{"formula": "rutile O2Sn", "case": "Al at the Sn position (AlSn), charge -1, atom: Sn with 6 O at 2.05 to 2.10 Å, 3.1 Å from the defect", "xc": "HSE06 ΔSCF on r2SCAN geometries", "remark": "such values missed their lab check, which had only other elements", "change in tin 3d binding energy from its perfect-crystal value [eV]": -0.40}